hybrid DFT (HSE06) run on α-As2Te3 (C2/m), Se on Te's site, on the 4i site with 3 As neighbours at a mean 2.80 Å (remark: this charge state isn't settled) finished: distance from the Se atom to its nearest neighbour, As (charge 0) = 2.49 Å, displacement of the Se atom from the lattice site (charge 0) = 0.25 Å